DFT results

Compound; Case; Method; Remark; Thermochemical threshold energy at 0 K [eV]
gas-phase dissociative electron attachment e⁻ + Ge(dmamp) → Ge⁻ + dmamp; dmamp: 1-dimethylamino-2-methyl-2-propoxo; ωB97M-V//ωB97X-D3(BJ); not checked against measurements; 3.08
the gas-phase dissociative electron attachment e⁻ + Y(OH) → Y + OH⁻; -; B2GP-PLYP-D3(BJ)//ωB97X-D3(BJ); "not checked against measurements; an atom's spin-orbit lowering may be too small"; 3.94
electron-impact cracking of AlH(NiPr2) gas to AlH⁺ + NiPr2 + 2e⁻; -; ωB97M-V//ωB97X-D3(BJ); not checked against measurements; 10.44
the gas-phase dissociative electron attachment e⁻ + SeMe(CF3) → SeMe⁻ + CF3; -; r2SCAN-D4//ωB97X-D3(BJ); not checked against measurements; 0.95